We ran DFT (PBEsol) on Y-substituted rutile TiO2 (8-f.u. supercell, 2 Y_Ti, 1 oxygen vacancy) (most stable structure found, C2 symmetry, monodomain (110) film epitaxially constrained to MoO2, axes referred to ideal rutile with a ≤ b, evaluated at fixed strain and 0 K) (remark: the same calculation in r2SCAN+rVV10 missed its lab check; the rutile cell is partly reconstructed; functionals give different space groups; for one orientation of the dopants; undoped rutile TiO2 comes out much too soft) and found that its smallest principal value of the zero-frequency dielectric tensor is 10.3, its middle eigenvalue of ε_static is 25.8 and its largest principal static dielectric constant is 75.8.

We ran HSE06+rVV10 on r2SCAN+rVV10 geometries on one Fe atom on free-standing monolayer 1T-SnS2 with one S vacancy in the upper face (where it lands from above, in a periodic sheet of 47 atoms) and found that its ε_HOMO relative to E_vac on the atom's side is -5.96 eV and its LUMO energy relative to the vacuum level on the atom's side is -5.16 eV.

When an O atom (bonded to 2 Ga and 1 Zn; to 2 Ga and 2 Zn without the defect; 3.46 Å from the defect) at an O vacancy holding one H (charge -1; as H on metal; the missing O was bonded to 1 Ga and 3 Zn; nearest metals Zn at 1.5 Å, Zn at 1.6 Å, Zn at 1.8 Å, Zn at 2.0 Å and Zn at 3.3 Å) in amorphous Ga-Zn oxide (Ga:Zn = 1:2) is calculated with DFT (r2SCAN) (remark: such values missed their lab check; a learned potential made the glass; metals trap two of the electrons, and in HSE06 such forms are almost never as stable as charge +1), the ¹⁷O QCC (C_Q) is 4.71 MHz and the quadrupolar asymmetry parameter ηQ is 0.11.

When an O atom (bonded to 1 In and 3 Zn; 3.78 Å from the defect) at an O vacancy (charge 0; the missing O was bonded to 2 In and 1 Ga; nearest metals In at 1.7 Å, In at 2.3 Å, Ga at 2.4 Å, Ga at 3.1 Å and Zn at 3.5 Å) in amorphous 3:1:2 indium-gallium-zinc oxide is calculated with DFT (r2SCAN) (remark: not checked against measurements; a learned potential made the glass; it may ionize in a larger cell; with the core hole its sign may differ), the O 1s XPS binding energy shift (initial-state approximation) referenced to the mean of all O sites in the defect-free film is 0.01 eV and the O 1s BE shift (initial state only, same atom, defective minus pristine) is 0.03 eV.

When an O atom (neighbours Ga at 1.87 Å (which has 3 O), Ga at 2.00 Å (5 O), In at 2.07 Å (4 O); 2.39 Å from the defect) at an O vacancy (charge +1; the missing O was bonded to 2 In, 1 Ga and 1 Zn; nearest metals Ga at 1.7 Å, In at 2.4 Å, Zn at 2.6 Å, In at 2.8 Å and Zn at 3.2 Å) in InGaZnO4 with an amorphous structure is calculated with DFT (r2SCAN) (remark: a learned potential made the glass; this form is never the stable one in HSE06), the s-like net spin within the atom's PAW radius is 0.007 electrons and the on-site p spin magnetisation within the PAW radius is 0.062 electrons.

When the hcp Ru(0001) / 7 Si atoms per nm² / hcp Ru(0001) junction (listed from the bottom up, close-packed rows parallel) is calculated with LAK + Landauer transport (remark: the same calculation in r2SCAN missed its lab check on sharp joins of pure metals; an idealized interface; a lower structure may exist), the Sharvin-corrected specific resistance is 0.762 fΩ m², the average reflection probability R is 56.6 % and the area-normalized Landauer conductance is 0.7419 ×10¹⁵ S/m².

When dissociation of adsorbed Si2H6 into 2 adsorbed SiH3 on Mo(110) at an O precoverage of 8.0 nm⁻² (surface cell area 1.12 nm²) is calculated with rev-vdW-DF2 (remark: not checked against measurements; the layer rearranges into a higher form than its reference, and a lower one may exist; an adsorbate has partly split; an adsorbed state may be short-lived; it may split as it lands), the reaction energy with each species adsorbed separately is -0.39 eV.

We ran RPBE ΔSCF on r2SCAN+rVV10 geometries on an F atom (in F4Mo; bonded to Mo, and to Si of the surface) of reacted MoF6 (split into F4Mo (on Co and Si) and 2 × F (on Si)) on bare CoSi2(111), ending in a Si-Co-Si trilayer (coverage 0.91 per nm²) (remark: its lab check passed, but had no case like this; other products may be lower) and found that its F 1s BE (vs. EF, one-point calibration to experiment) is 685.51 eV.